Calculations on the reaction Ru(Me-amd)* + O* → Ru(CH3NC(CH3)NCH2)* + OH* on Ru(10-15) (Me-amd: N,N'-dimethylacetamidinate) with r2SCAN+rVV10//rev-vdW-DF2 (remark: this method puts whole depositions too far uphill) yield a reaction energy (each species adsorbed separately) of 0.12 eV. Calculations on the reaction O-H* + Ru(EtCp)(NC4H4) → O-Ru(NC4H4)* + EtCpH (Ru(EtCp)(NC4H4) = (ethylcyclopentadienyl)(pyrrolyl)ruthenium) on a-TiO$_{2}$ with a surface OH coverage of 4.1 per nm² (1.46 nm² surface unit cell) with HSE06-D3(BJ)//r2SCAN+rVV10 (remark: not checked against measurements; one patch of a glass that a learned potential made; other bonds change too) yield a reaction energy (from the separated reactants to the separated products) of 3.28 eV and a desorption energy of the gaseous product of 3.22 eV.